With PBEsol ΔSCF on r2SCAN+rVV10 geometries, we obtain for a surface Hf atom (bonded to 4 O and 3 H, and to B of the adsorbate; 0.8 Å below the adsorbate-free surface's top heavy atom) beside reacted B2H6 (split into BH2 (on Hf and O) and BH4 (on Hf)) on clean monoclinic HfO2(001) surface (adsorption density 0.95 nm⁻²) (remark: its lab check passed, but had no case like this; the surface is metastable, as it has a lower form; its calibration, in a metal, may not carry over; other products may be lower; less sure for a transition metal in a compound) a Hf 4f7/2 binding energy (referenced to the vacuum level of the adsorbate-free surface, calibrated to one measured line) of 21.62 eV.

With PBEsol ΔSCF on r2SCAN+rVV10 geometries, we obtain for a Hf atom (bonded to H, 6 C and 2 Cl, and to 3 Ru of the surface) of intact adsorbed HfCp2Cl2 on pristine ruthenium (0001) substrate (adsorption density 0.99 nm⁻²) (remark: its lab check passed, but had no case like this; partly dissociated, with a bond stretched by over 18%; its calibration, in a metal, may not carry over; less sure for a transition metal in a compound) a Hf 4f7/2 core-level binding energy (CLBE, Fermi-level reference, aligned to one measured peak) of 15.32 eV.